Calculated properties

When a surface Mo atom (bonded to 2 O and 10 Mo, and to O of the adsorbate; 1.1 Å below the adsorbate-free surface's top heavy atom) beside intact adsorbed MeCHO on Mo(110), with half a layer of O in threefold hollows (2×1) (coverage 0.89 per nm²) is calculated with PBEsol ΔSCF on r²SCAN+rVV10 geometries, the core-level Mo 3d5/2 binding energy (from the Fermi level, calibrated to one measured line) is 228.36 eV and the core-level Mo 3d5/2 binding-energy shift (relative to the substrate's own line) is 0.46 eV.